Formula & Symmetry & System & Method & Remark & Result \\
\hline
Sn₃AsTe₂ & I4/mmm, no. 139 & (110) surface, 9.1 Å film & DFT-HSE06 & - & density of states within about 0.2 eV of the Fermi level 0.368 states/eV per atom \\
Ta4PtNi & P4/mcc & (101) surface, 5.9 Å film & DFT-HSE06 & - & density of states within about 0.2 eV of the Fermi level 0.784 states/eV per atom \\
Ti₃Nb₃GeSi₂ & P6̄2m, no. 189 & (101̄0) surface, 17.7 Å film & DFT-r2SCAN & - & density of states within about 0.2 eV of the Fermi level 0.635 states/eV per atom \\
Pt2AuGa2 & P4/mbm & - & DFT-r2SCAN & - & density of states within about 0.2 eV of the Fermi level 0.233 states/eV per atom \\
Be₆NiZn & R3̄m, no. 166 & - & HSE12 & - & density of states within about 0.2 eV of the Fermi level 0.148 states/eV per atom \\
TaRu₃Ge₂ & P4/mmm, no. 123 & (110) surface, 8.5 Å film & DFT-r2SCAN & - & density of states within about 0.2 eV of the Fermi level 0.376 states/eV per atom \\
La₂PtAs₂ & P6₃/mmc, no. 194 & - & GAM & - & density of states within about 0.2 eV of the Fermi level 0.282 states/eV per atom \\
half-Heusler HoNiBi & - & - & DFT-HSE06 & - & density of states within about 0.2 eV of the Fermi level 1.728 states/eV per atom; spin polarisation near the Fermi level -82.84 %; largest spin moment on one atom 3.500 μB \\
Y₃Ni₂Zn & P4/mmm, no. 123 & (101) surface, 12.9 Å film & HISS & - & density of states within about 0.2 eV of the Fermi level 0.506 states/eV per atom \\
Ti3IrCo2 & P-3m1 & (10-10) surface, 7.3 Å film & DFT-r2SCAN & doubtful & density of states within about 0.2 eV of the Fermi level 0.682 states/eV per atom; spin polarisation near the Fermi level 14.61 %; largest spin moment on one atom 1.556 μB \\
Pd₃Ag & Pm3̄m, no. 221 & (111) surface, 6.8 Å film & vdW-DF-cx & doubtful & density of states within about 0.2 eV of the Fermi level 1.434 states/eV per atom \\
HfZr2C3 & P-3m1 & (10-10) surface, 8.5 Å film & WC & - & density of states within about 0.2 eV of the Fermi level 0.557 states/eV per atom \\
TaIr₂Ga & I4/mmm, no. 139 & (100) surface, 4.0 Å film & rMS-RPBEl & - & density of states within about 0.2 eV of the Fermi level 0.926 states/eV per atom \\
Sr₂Pt₂Al₃ & C2/m, no. 12 & - & BEEF-vdW & - & density of states within about 0.2 eV of the Fermi level 0.425 states/eV per atom \\
MnFePtNi3 & P4mm & (110) surface, 7.4 Å film & DFT-r2SCAN & - & density of states within about 0.2 eV of the Fermi level 0.823 states/eV per atom; spin polarisation near the Fermi level -53.38 %; largest spin moment on one atom 4.069 μB \\
In₅N₂PAs₂ & Imm2, no. 44 & - & DFT (LDA) & - & density of states within about 0.2 eV of the Fermi level 0.041 states/eV per atom \\
Zr₄Zn₂S & C2/m, no. 12 & (100) surface, 13.3 Å film & DFT-HSE06 & - & density of states within about 0.2 eV of the Fermi level 0.844 states/eV per atom \\
ZrPtSi2 & Cmcm & - & HISS & - & density of states within about 0.2 eV of the Fermi level 0.144 states/eV per atom \\
Hf₃Zn₂ & P4/mmm, no. 123 & - & MVS & - & density of states within about 0.2 eV of the Fermi level 0.479 states/eV per atom \\
Ti₄Ta₂C₅ & C2/m, no. 12 & (110) surface, 8.8 Å film & AM05 & - & density of states within about 0.2 eV of the Fermi level 0.508 states/eV per atom \\
Mo₅Pt₄ & I4/mmm, no. 139 & (110) surface, 17.7 Å film & DFT-r2SCAN & - & density of states within about 0.2 eV of the Fermi level 0.865 states/eV per atom \\
SiC & Cm & - & DFT (LDA) & - & density of states within about 0.2 eV of the Fermi level 0.147 states/eV per atom \\
PdGa₃ & - & (100) film, about 8 Å thick, with Al for the outermost Ga & DFT-HSE06 & doubtful & density of states within about 0.2 eV of the Fermi level 0.329 states/eV per atom \\
Pd5BiSe2 & I4/mmm & - & r2SCAN+SOC & - & density of states within about 0.2 eV of the Fermi level 0.491 states/eV per atom \\
YCoSi & P4/nmm, no. 129 & (100) surface, 5.9 Å film & DFT (LDA) & - & density of states within about 0.2 eV of the Fermi level 0.940 states/eV per atom \\
La2Ni3Si2 & C2/m & (001) surface, 17.8 Å film & DFT-PBEsol & - & density of states within about 0.2 eV of the Fermi level 0.701 states/eV per atom \\
hexagonal close-packed Ti & - & (101̄1) surface, 11.0 Å film & HISS & - & density of states within about 0.2 eV of the Fermi level 0.591 states/eV per atom \\
Ti3Rh4Au & R-3m & (10-10) surface, 6.3 Å film & v2-sregTM & - & density of states within about 0.2 eV of the Fermi level 0.803 states/eV per atom \\
LaRhP & I41md & (110) surface, 5.8 Å film & MS-PBEl & - & density of states within about 0.2 eV of the Fermi level 0.584 states/eV per atom \\
FeNiZn₂ & P4/mmm, no. 123 & (110) surface, 7.4 Å film & DFT (LDA) & - & density of states within about 0.2 eV of the Fermi level 0.596 states/eV per atom; spin polarisation near the Fermi level -35.61 %; largest spin moment on one atom 2.640 μB \\
La₃AuZn₂ & P4/mmm, no. 123 & - & DFT-r2SCAN & - & density of states within about 0.2 eV of the Fermi level 0.860 states/eV per atom \\
CaCo2P2 & P4/nmm & (100) surface, 7.7 Å film & DFT-PBEsol & - & density of states within about 0.2 eV of the Fermi level 0.817 states/eV per atom \\